Crystal & System & Theory & Result \\
\hline
transition state in the aqueous cleavage of the Ge-Si bond of GeH3-SiH3 (a cluster model of SiGe) by HF & 3 further explicit waters, etchant at 1 mol/L, direct path with no adduct; at this point: Ge-F forms, Ge-Si breaks and H transfer & ωB97M-V/SMD//B3LYP-D4 & Wiberg bond order between the central Ge and the leaving Si 0.17; IAO atomic charge at the Ge centre 0.82 e; leaving Si atom charge (IAO) -0.12 e; Wiberg bond index (WBI) for the incipient Ge–F bond 0.53 \\
the first transition state in the aqueous oxidation of the Ge-Si bond of Ge(GeH3)(SiH3)(OH)-SiH3 (a cluster model of SiGe) by peracetic acid & 3 further explicit waters, etchant at 1 mol/L, multistep oxidation; at this point: Si-O forms & ωB97M-V/SMD//B3LYP-D4 & Wiberg bond order between the central Ge and the leaving Si 0.96; IAO atomic charge at the Ge centre 0.34 e; leaving Si atom charge (IAO) 0.48 e \\